Calculated properties

ordered Cd0.5Zn0.5S0.875Te0.125 [No. 6]
functional: DD-r2SCANH
theoretical widest gap near the Fermi level: 1.835 eV
theoretical gap between filled and empty levels: 1.835 eV

cadmium oxide (CdO) [No. 223], (111) slab, 7.2 Å thick film
functional: DFT (r2SCAN)
electron affinity: 4.74 eV